Calculated properties

With r2SCAN+rVV10, we obtain for the reaction O-ZnMe* + H → O-Zn* + CH4 (ligand's removal by a hydrogen atom; following O-H* + ZnMe2 → O-ZnMe* + CH4; the grafted Zn is bonded to one O of the surface) on α-cristobalite SiO2(101) surface with a single-silanol density of 4.9 nm⁻² (slab model with a 1.63 nm² lateral cell) a R(H-C) in the transition-state geometry, new bond of 1.60 Å, a TS bond length of the Zn–C bond that is cleaved of 2.06 Å and a lower-bound estimate of the transition structure's imaginary frequency of 1094 cm⁻¹.

With r2SCAN+rVV10, we obtain for the reaction O-H* + AlMe3 → O-AlMe2* + CH4 (first ligand exchange) on hydroxylated monoclinic HfO2(-111), with 2.3 terminal OH, 2.3 bridging OH and 2.3 H2O per nm² (1.31 nm² cell) a R(H-C) in the transition-state geometry, new bond of 1.37 Å, a R(Al-O) in the transition-state geometry, new bond of 1.83 Å, a TS bond length of the O–H bond that is cleaved of 1.26 Å, a TS bond length of the Al–C bond that is cleaved of 2.11 Å and a lower-bound estimate of the transition structure's imaginary frequency of 948 cm⁻¹.